compound; symmetry; method; result; measured
Mg2MnTeO6; No. 146; r²SCAN+U; "pressure derivative of the band gap 0.3 meV/GPa; calculated change in band gap per unit volumetric strain -0.04 eV; calculated dE_g^dir/d ln V -0.04 eV; relative change in magnetic moment per unit volumetric strain, (dM/M)/(dV/V) 0.04; K 149 GPa"; -
SrCuScTeS2; Cmcm; r²SCAN; "pressure derivative of the band gap 18.0 meV/GPa; calculated change in band gap per unit volumetric strain -0.81 eV; calculated dE_g^dir/d ln V -0.91 eV; K 44.7 GPa"; -
indium aluminum antimonide (In3AlSb4); No. 121; r²SCAN+rVV10; "pressure derivative of the band gap 134 meV/GPa; calculated change in band gap per unit volumetric strain -6.58 eV; calculated dE_g^dir/d ln V -6.58 eV; K 48.9 GPa"; -
manganese indium chromium oxide (MnInCrO4); No. 74; r²SCAN+U; "pressure derivative of the band gap 10.4 meV/GPa; calculated change in band gap per unit volumetric strain -1.67 eV; calculated dE_g^dir/d ln V -1.34 eV; relative change in magnetic moment per unit volumetric strain, (dM/M)/(dV/V) 0.17; K 162 GPa"; -
NaAlH3BP2O10; C2/c; r²SCAN; "pressure derivative of the band gap 86.0 meV/GPa; calculated change in band gap per unit volumetric strain -6.15 eV; calculated dE_g^dir/d ln V -6.15 eV; K 71.6 GPa"; -
C14H20N2O10; P-1; r²SCAN+rVV10; "pressure derivative of the band gap -69.9 meV/GPa; calculated change in band gap per unit volumetric strain 1.00 eV; calculated dE_g^dir/d ln V 0.70 eV; K 14.3 GPa"; -
Ag2V2O7; C2/m; r²SCAN; "pressure derivative of the band gap 8.4 meV/GPa; calculated change in band gap per unit volumetric strain -0.25 eV; calculated dE_g^dir/d ln V 0.17 eV; relative change in magnetic moment per unit volumetric strain, (dM/M)/(dV/V) -0.27; K 29.8 GPa"; -
InPSeS3; No. 1; r²SCAN+rVV10; "pressure derivative of the band gap -74.7 meV/GPa; calculated change in band gap per unit volumetric strain 1.86 eV; calculated dE_g^dir/d ln V -0.01 eV; K 24.8 GPa"; -
CaLaCuTe2Se; No. 63; r²SCAN+rVV10; "pressure derivative of the band gap -38.0 meV/GPa; calculated change in band gap per unit volumetric strain 1.82 eV; calculated dE_g^dir/d ln V 1.00 eV; K 47.9 GPa"; -
sodium lithium yttrium fluoride (NaLiY2F8); No. 63; r²SCAN; "pressure derivative of the band gap 41.2 meV/GPa; calculated change in band gap per unit volumetric strain -3.40 eV; calculated dE_g^dir/d ln V -3.40 eV; K 82.5 GPa"; -
SiO2; I-42d; r²SCAN; "pressure derivative of the band gap 169 meV/GPa; calculated change in band gap per unit volumetric strain -3.90 eV; calculated dE_g^dir/d ln V -3.90 eV; K 23.1 GPa"; SiO2 (amorphous, fused silica): bulk modulus = 36.6 GPa
MnGa2TeS3; P1; r²SCAN; "pressure derivative of the band gap -39.1 meV/GPa; calculated change in band gap per unit volumetric strain 1.59 eV; relative change in magnetic moment per unit volumetric strain, (dM/M)/(dV/V) 0.06; K 40.6 GPa"; -